Calculated properties

At the r2SCAN meta-GGA level, an O atom (bonded to 2 In and 2 Zn at 1.99 to 2.32 Å) in amorphous InGaZnO4 with a low mass density of 4.75 g cm⁻³ (no defects, quench #8) (remark: such values missed their lab check; a learned potential made the glass) shows a C_Q (e²qQ/h) of ¹⁷O of 3.38 MHz and an asymmetry parameter η of the electric field gradient tensor of 0.64.